DFT results

compound & space group & case & method & result \\
\hline
SnNiCu$_2$O$_4$ & P2/m, No. 10 & Co$_\text{Cu}$ center (site 2 of 2), with 25% cobalt & HSE06 & lattice constant a 5.371 angstrom; cell length b 3.171 angstrom; lattice parameter c 6.077 angstrom; average of the 2 shortest interatomic distances from the doping site 1.843 angstrom; volume change per atom 0.523 % \\
IrZr$_6$Te$_2$ & P31m, No. 157 & Hf$_\text{Zr}$ center (14-fold site), site fraction 1/18 & r2SCAN & lattice constant a 7.816 angstrom; lattice parameter c 3.699 angstrom; average of the 2 shortest interatomic distances from the doping site 2.653 angstrom; volume change per atom -0.223 % \\
Zn$_3$Cd$_5$Se$_6$Te$_2$ & R3m, No. 160 & - & r2SCAN & lattice constant a 4.275 angstrom; lattice parameter c 84.84 angstrom \\
RuTa$_5$ & C2/m, No. 12 & - & r2SCAN & lattice constant a 10.32 angstrom; cell length b 3.250 angstrom; lattice parameter c 6.504 angstrom; calculated density 16.19 g/cm3; mean nearest-neighbour distance 2.782 angstrom; lattice angle β of the conventional cell 109.0 ° \\
BiGaO$_4$ & Cmmm, No. 65 & - & r2SCAN & lattice constant a 6.566 angstrom; cell length b 6.696 angstrom; lattice parameter c 3.227 angstrom; calculated density 8.021 g/cm3; mean nearest-neighbour distance 2.004 angstrom; minimum nearest-neighbour distance 1.973 angstrom \\
Cu$_9$NiPt$_2$ & Cmmm, No. 65 & - & r2SCAN & lattice constant a 5.156 angstrom; cell length b 15.47 angstrom; lattice parameter c 3.633 angstrom \\
Zr2V3Ru & P63/mmc & Hf substituting for Zr, 1 in 12 & r2SCAN & lattice constant a 5.276 angstrom; lattice parameter c 8.185 angstrom; average of the 16 shortest interatomic distances from the doping site 3.067 angstrom; volume change per atom -0.179 % \\
HHgOF & P2$_1$2$_1$2$_1$, No. 19 & Cd$_\text{Hg}$ center, site fraction 1/8 & r²SCAN+D3(BJ) & lattice constant a 4.898 angstrom; cell length b 5.846 angstrom; lattice parameter c 6.917 angstrom; average of the 2 shortest interatomic distances from the doping site 2.229 angstrom; volume change per atom -1.447 % \\